{"formula": "polar o-phase (Pca21) Hf0.5Zr0.5O2 (001) layer between two grounded Si-terminated CoSi2 (001) contacts", "case": "8 cation planes thick, ordered alloy, fluorite-type CoSi2 strained to fit the film, abrupt single-domain model, polarization counted from cubic fluorite, with 1/2 O removed and 1/2 N added for each outermost cation at its top interface, polarized toward the top interface", "xc": "TASK on r²SCAN+rVV10 geometries", "remark": "the same calculation in HSE06 missed its lab check; the electrode is strained by up to 5.1%", "E_C − E_F at the interface that the polarisation points away from [eV]": 1.94, "electron Schottky barrier height with polarization pointing toward the interface [eV]": 2.43, "hole Schottky barrier height with polarization pointing away from the interface [eV]": 3.38, "p-type Schottky barrier with polarisation pointing towards the interface [eV]": 2.89}
{"formula": "a shorted capacitor of wurtzite Al0.67Sc0.33N (0001) between Ti-ended TiN(111) electrodes", "case": "8 cation planes thick, ordered alloy with zigzag chains of the rarer cation, rock-salt TiN strained to fit the film, abrupt single-domain model, with 1/3 N removed and 1/3 O added for each outermost cation at its top interface, polarized toward the top interface", "xc": "LDA on r²SCAN+rVV10 geometries", "remark": "the same calculation in HSE06 missed its lab check; the electrode is strained by up to 5.6%", "E_C − E_F at the interface that the polarisation points away from [eV]": 0.46, "electron Schottky barrier height with polarization pointing toward the interface [eV]": 0.61, "hole Schottky barrier height with polarization pointing away from the interface [eV]": 2.31, "p-type Schottky barrier with polarisation pointing towards the interface [eV]": 2.16}
{"formula": "(0001)-oriented wurtzite Al0.67Sc0.33N between shorted (110)-oriented molybdenum electrodes", "case": "8 cation planes thick, ordered alloy with zigzag chains of the rarer cation, bcc Mo strained to fit the film, single domain, with In in place of all the outermost cations at its top interface, polarized toward the top interface", "xc": "HSE06 band edges on the r²SCAN+rVV10 line-up", "remark": "this method missed its lab check; an interface reacted", "E_C − E_F at the interface that the polarisation points away from [eV]": 1.22, "electron Schottky barrier height with polarization pointing toward the interface [eV]": 1.45, "hole Schottky barrier height with polarization pointing away from the interface [eV]": 2.94, "p-type Schottky barrier with polarisation pointing towards the interface [eV]": 2.71}
{"formula": "(0001)-oriented wurtzite Al0.67Sc0.33N between shorted (111)-oriented platinum electrodes", "case": "thickness 8 cation planes, zigzag-ordered alloy, fcc Pt electrode strained to the film, abrupt single-domain model, top-interface electrode layer adjacent to the film made entirely of Ta, polarization oriented toward the top interface", "xc": "PBEsol with a finer k-mesh on r²SCAN+rVV10 geometries", "remark": "the same calculation in HSE06 missed its lab check; an electrode reconstructed", "E_C − E_F at the interface that the polarisation points away from [eV]": 1.56, "electron Schottky barrier height with polarization pointing toward the interface [eV]": 1.50, "hole Schottky barrier height with polarization pointing away from the interface [eV]": 1.25, "p-type Schottky barrier with polarisation pointing towards the interface [eV]": 1.31}
{"formula": "MFM capacitor at 0 V (ferroelectric: tetragonal P4mm PbZr0.5Ti0.5O3 (001), both electrodes: V (001))", "case": "17 cation planes thick, ending in PbO, ordered alloy, bcc V strained to fit the film, single domain", "xc": "HSE06 band edges on the r²SCAN+rVV10 line-up", "remark": "this method missed its lab check; the electrode is strained by up to 5.3%; an interface reacted", "E_C − E_F at the interface that the polarisation points away from [eV]": 1.21, "electron Schottky barrier height with polarization pointing toward the interface [eV]": 0.85, "hole Schottky barrier height with polarization pointing away from the interface [eV]": 2.32, "p-type Schottky barrier with polarisation pointing towards the interface [eV]": 2.68}
{"formula": "a shorted capacitor of tetragonal (P4mm) BaTiO3 (001) between Pt(001) electrodes", "case": "17 cation planes thick, ending in BaO, fcc Pt strained to fit the film, abrupt single-domain model, with Sr in place of all the outermost cations at its top interface, polarized toward the top interface", "xc": "PBEsol with a finer k-mesh on r²SCAN+rVV10 geometries", "remark": "the same calculation in HSE06 missed its lab check", "E_C − E_F at the interface that the polarisation points away from [eV]": 0.55, "electron Schottky barrier height with polarization pointing toward the interface [eV]": 0.47, "hole Schottky barrier height with polarization pointing away from the interface [eV]": 1.28, "p-type Schottky barrier with polarisation pointing towards the interface [eV]": 1.35}
{"formula": "short-circuited Pt(110)/Hf0.5Zr0.5O2(100)/Pt(110) capacitor with a tetragonal (P42/nmc) film", "case": "8 cation planes thick, ordered alloy, clamped to the polar phase's lattice, pseudocubic indices, fourfold axis in the plane along the polar phase's long axis, fcc Pt strained to fit the film, abrupt single-domain model", "xc": "HSE06 band edges on the r²SCAN+rVV10 line-up", "remark": "this method missed its lab check; the electrode is strained by up to 5.7%; an electrode reconstructed", "mean electron SBH of the two contacts [eV]": 2.63, "Φ_Bp (mean of top and bottom interfaces) [eV]": 3.26}
{"formula": "SrNbO3/t-PbTiO3 (P4mm)/SrNbO3 (001) junction with NbO2-terminated electrodes at zero bias (short circuit)", "case": "17 cation planes thick, ending in PbO, cubic perovskite SrNbO3 strained to fit the film, started as one domain, polarity named as it started", "xc": "r²SCAN+rVV10", "remark": "the same calculation in HSE06 missed its lab check; the film split into two opposed domains, so its polarization and field are only means; the relaxation didn't fully converge; sensitive to the k-mesh; sensitive to spin; carriers spilled into the film in r2SCAN+rVV10, so barriers and fields reflect a pinned band edge, not the interface; rough, as the potential in the film isn't linear", "E_C − E_F at the interface that the polarisation points away from [eV]": -0.50, "electron Schottky barrier height with polarization pointing toward the interface [eV]": -0.68, "hole Schottky barrier height with polarization pointing away from the interface [eV]": 2.37, "p-type Schottky barrier with polarisation pointing towards the interface [eV]": 2.55}
{"formula": "a shorted capacitor of wurtzite Ga0.67Sc0.33N (0001) between N-ended VN(111) electrodes", "case": "8 cation planes thick, ordered alloy with zigzag chains of the rarer cation, rock-salt VN strained to fit the film, abrupt single-domain model", "xc": "PBEsol on r²SCAN+rVV10 geometries", "remark": "the same calculation in HSE06 missed its lab check; an electrode reconstructed", "E_C − E_F at the interface that the polarisation points away from [eV]": 2.27, "electron Schottky barrier height with polarization pointing toward the interface [eV]": 1.94, "hole Schottky barrier height with polarization pointing away from the interface [eV]": 0.74, "p-type Schottky barrier with polarisation pointing towards the interface [eV]": 1.07}
{"formula": "(111)-oriented polar orthorhombic Hf0.5Zr0.5O2 (space group Pca2_1) between short-circuited (0001)-oriented ruthenium electrodes", "case": "6 cation planes thick, ordered alloy, hcp Ru strained to fit the film, abrupt single-domain model, polarization counted from cubic fluorite, with V in place of all the outermost cations and 1/2 O added for each outermost cation at its top interface, polarized away from the top interface", "xc": "PBEsol with a finer k-mesh on r²SCAN+rVV10 geometries", "remark": "the same calculation in HSE06 missed its lab check; sensitive to spin", "E_C − E_F at the interface that the polarisation points away from [eV]": 1.79, "electron Schottky barrier height with polarization pointing toward the interface [eV]": 1.78, "hole Schottky barrier height with polarization pointing away from the interface [eV]": 2.18, "p-type Schottky barrier with polarisation pointing towards the interface [eV]": 2.19}
{"formula": "(111)-oriented polar orthorhombic ZrO2 (space group Pca2_1) between short-circuited (0001)-oriented ruthenium electrodes", "case": "6 cation planes thick, hcp Ru strained to fit the film, abrupt single-domain model, polarization counted from cubic fluorite, with 1/2 O removed for each outermost cation at its top interface, polarized away from the top interface", "xc": "r²SCAN+rVV10", "remark": "the same calculation in HSE06 missed its lab check", "E_C − E_F at the interface that the polarisation points away from [eV]": 1.43, "electron Schottky barrier height with polarization pointing toward the interface [eV]": 1.83, "hole Schottky barrier height with polarization pointing away from the interface [eV]": 2.92, "p-type Schottky barrier with polarisation pointing towards the interface [eV]": 2.52}
{"formula": "(001)-oriented polar orthorhombic HfO2 (space group Pca2_1) between short-circuited (110)-oriented molybdenum electrodes", "case": "8-cation-plane slab, bcc Mo in-plane strained to the film, sharp interfaces, single domain, polarization measured from the cubic fluorite phase, top interface carrying 1/2 fewer O and 1/2 extra N per outermost cation, P toward the top interface", "xc": "PBEsol with a finer k-mesh on r²SCAN+rVV10 geometries", "remark": "the same calculation in HSE06 missed its lab check", "E_C − E_F at the interface that the polarisation points away from [eV]": 1.58, "electron Schottky barrier height with polarization pointing toward the interface [eV]": 1.31, "hole Schottky barrier height with polarization pointing away from the interface [eV]": 2.80, "p-type Schottky barrier with polarisation pointing towards the interface [eV]": 3.06}
{"formula": "(0001)-oriented wurtzite ZnO between short-circuited vanadium-terminated VN(111) electrodes", "case": "8 cation planes across the film, misfit taken up by straining the rock-salt VN, single-domain configuration", "xc": "PBEsol with a finer k-mesh on r²SCAN+rVV10 geometries", "remark": "the same calculation in HSE06 missed its lab check; an electrode reconstructed; an interface reacted; carriers spilled into the film in r2SCAN+rVV10, so barriers and fields reflect a pinned band edge, not the interface", "E_C − E_F at the interface that the polarisation points away from [eV]": -1.10, "electron Schottky barrier height with polarization pointing toward the interface [eV]": -0.13, "hole Schottky barrier height with polarization pointing away from the interface [eV]": 1.80, "p-type Schottky barrier with polarisation pointing towards the interface [eV]": 0.84}
{"formula": "a shorted capacitor of tetragonal (P4mm) KNbO3 (001) between Ir(001) electrodes", "case": "16 cation planes thick, ending in NbO2 below and KO above, fcc Ir strained to fit the film, abrupt single-domain model, polarized toward the top interface, reached by spontaneous reversal from the opposite polarity", "xc": "r²SCAN+rVV10", "remark": "the same calculation in HSE06 missed its lab check; sensitive to the k-mesh; a band edge is near the Fermi level in r2SCAN+rVV10, so carriers may spill into the film", "E_C − E_F at the interface that the polarisation points away from [eV]": 0.23, "electron Schottky barrier height with polarization pointing toward the interface [eV]": -0.05, "hole Schottky barrier height with polarization pointing away from the interface [eV]": 1.75, "p-type Schottky barrier with polarisation pointing towards the interface [eV]": 2.04}
{"formula": "a shorted capacitor of monoclinic (P21/c) HfO2 (001) between Pt(110) electrodes", "case": "8 cation planes thick, clamped to the polar phase's lattice, twofold axis a along the polar phase's long axis, fcc Pt strained to fit the film, abrupt single-domain model", "xc": "LDA on r²SCAN+rVV10 geometries", "remark": "the same calculation in HSE06 missed its lab check; the electrode is strained by up to 6.2%; an electrode reconstructed", "mean electron SBH of the two contacts [eV]": 1.85, "Φ_Bp (mean of top and bottom interfaces) [eV]": 2.11}
{"formula": "a shorted capacitor of wurtzite Ga0.67Sc0.33N (0001) between Al-ended IrAl(001) electrodes", "case": "8 cation planes thick, ordered alloy with zigzag chains of the rarer cation, CsCl-type IrAl strained to fit the film, abrupt single-domain model", "xc": "r²SCAN+rVV10", "remark": "the same calculation in HSE06 missed its lab check", "E_C − E_F at the interface that the polarisation points away from [eV]": 0.64, "electron Schottky barrier height with polarization pointing toward the interface [eV]": 1.93, "hole Schottky barrier height with polarization pointing away from the interface [eV]": 2.85, "p-type Schottky barrier with polarisation pointing towards the interface [eV]": 1.57}
{"formula": "shorted capacitor of wurtzite Al0.67Sc0.33N (0001) on Mo(110) and under Ti-ended TiN(111)", "case": "8 cation planes thick, ordered alloy with zigzag chains of the rarer cation, bcc Mo and rock-salt TiN strained to fit the film, abrupt single-domain model, polarized away from the top interface", "xc": "PBEsol with a finer k-mesh on r²SCAN+rVV10 geometries", "remark": "the same calculation in HSE06 missed its lab check; the top electrode is strained by up to 5.6%", "E_C − E_F at the interface that the polarisation points away from [eV]": 0.52, "electron Schottky barrier height with polarization pointing toward the interface [eV]": 1.20, "hole Schottky barrier height with polarization pointing away from the interface [eV]": 2.36, "p-type Schottky barrier with polarisation pointing towards the interface [eV]": 1.67}
{"formula": "a shorted capacitor of polar (Pca21) Hf0.5Zr0.5O2 (001) on Ti-ended TiN(111) and under Au(111)", "case": "8 cation planes thick, ordered alloy, rock-salt TiN and fcc Au strained to fit the film, abrupt single-domain model, polarization counted from cubic fluorite, polarized toward the top interface", "xc": "TASK on r²SCAN+rVV10 geometries", "remark": "the same calculation in HSE06 missed its lab check; an electrode reconstructed", "E_C − E_F at the interface that the polarisation points away from [eV]": 1.56, "electron Schottky barrier height with polarization pointing toward the interface [eV]": 3.94, "hole Schottky barrier height with polarization pointing away from the interface [eV]": 3.87, "p-type Schottky barrier with polarisation pointing towards the interface [eV]": 1.49}
{"formula": "wurtzite Zn0.67Mg0.33O(0001) sandwiched between short-circuited B-terminated ZrB2(0001) electrodes", "case": "8 cation layers, cation-ordered alloy with the minority species in zigzag chains, AlB2-structured ZrB2 strained into lattice match with the film, sharp-interface monodomain model", "xc": "r²SCAN+rVV10", "remark": "the same calculation in HSE06 missed its lab check; carriers spilled into the film in r2SCAN+rVV10, so barriers and fields reflect a pinned band edge, not the interface", "E_C − E_F at the interface that the polarisation points away from [eV]": -1.22, "electron Schottky barrier height with polarization pointing toward the interface [eV]": 1.11, "hole Schottky barrier height with polarization pointing away from the interface [eV]": 3.33, "p-type Schottky barrier with polarisation pointing towards the interface [eV]": 1.00}
{"formula": "(001)-oriented polar orthorhombic Hf0.5Zr0.5O2 (space group Pca2_1) between short-circuited (110)-oriented molybdenum electrodes", "case": "8 cation planes thick, ordered alloy, bcc Mo strained to fit the film, abrupt single-domain model, polarization counted from cubic fluorite, with Zr in place of all the outermost cations at its top interface, polarized away from the top interface", "xc": "PBEsol on r²SCAN+rVV10 geometries", "remark": "the same calculation in HSE06 missed its lab check", "E_C − E_F at the interface that the polarisation points away from [eV]": 1.55, "electron Schottky barrier height with polarization pointing toward the interface [eV]": 1.27, "hole Schottky barrier height with polarization pointing away from the interface [eV]": 2.49, "p-type Schottky barrier with polarisation pointing towards the interface [eV]": 2.77}
{"formula": "shorted capacitor of wurtzite Al0.67Sc0.33N (0001) on Mo(110) and under Al(111)", "case": "8 cation planes thick, ordered alloy with zigzag chains of the rarer cation, bcc Mo and fcc Al strained to fit the film, abrupt single-domain model, polarized toward the top interface", "xc": "r²SCAN+rVV10", "remark": "the same calculation in HSE06 missed its lab check", "E_C − E_F at the interface that the polarisation points away from [eV]": 1.02, "electron Schottky barrier height with polarization pointing toward the interface [eV]": 1.10, "hole Schottky barrier height with polarization pointing away from the interface [eV]": 2.28, "p-type Schottky barrier with polarisation pointing towards the interface [eV]": 2.20}
{"formula": "(001)-oriented polar orthorhombic ZrO2 (space group Pca2_1) between short-circuited (110)-oriented molybdenum electrodes", "case": "8 cation planes thick, bcc Mo strained to fit the film, abrupt single-domain model, polarization counted from cubic fluorite, with 1 O removed for each outermost cation at its top interface, polarized away from the top interface", "xc": "LDA on r²SCAN+rVV10 geometries", "remark": "the same calculation in HSE06 missed its lab check", "E_C − E_F at the interface that the polarisation points away from [eV]": 0.95, "electron Schottky barrier height with polarization pointing toward the interface [eV]": 1.13, "hole Schottky barrier height with polarization pointing away from the interface [eV]": 2.86, "p-type Schottky barrier with polarisation pointing towards the interface [eV]": 2.68}
{"formula": "(001)-oriented tetragonal P4mm PbTiO3 sandwiched between SrO-terminated SrRuO3(001) (bottom) and Pd(001) (top), with the electrodes shorted", "case": "17-cation-plane film with TiO2 terminations, cubic-perovskite SrRuO3 and fcc Pd matched to the film in-plane lattice, sharp interfaces, single domain, P pointing toward the bottom interface", "xc": "TASK on r²SCAN+rVV10 geometries", "remark": "the same calculation in HSE06 missed its lab check; carriers spilled into the film in r2SCAN+rVV10, so barriers and fields reflect a pinned band edge, not the interface", "E_C − E_F at the interface that the polarisation points away from [eV]": 1.18, "electron Schottky barrier height with polarization pointing toward the interface [eV]": -0.38, "hole Schottky barrier height with polarization pointing away from the interface [eV]": 1.31, "p-type Schottky barrier with polarisation pointing towards the interface [eV]": 2.87}
{"formula": "(001)-oriented polar orthorhombic Hf0.5Zr0.5O2 (space group Pca2_1) between short-circuited (110)-oriented tungsten electrodes", "case": "8 ML (cation planes), ordered, bcc W strained in-plane to the film, sharp interfaces, single domain, cubic-fluorite reference for P, top-interface terminal cations all swapped for V with 1/2 extra O each, P away from the top interface", "xc": "PBEsol on r²SCAN+rVV10 geometries", "remark": "the same calculation in HSE06 missed its lab check; sensitive to spin", "E_C − E_F at the interface that the polarisation points away from [eV]": 1.75, "electron Schottky barrier height with polarization pointing toward the interface [eV]": 1.73, "hole Schottky barrier height with polarization pointing away from the interface [eV]": 2.33, "p-type Schottky barrier with polarisation pointing towards the interface [eV]": 2.35}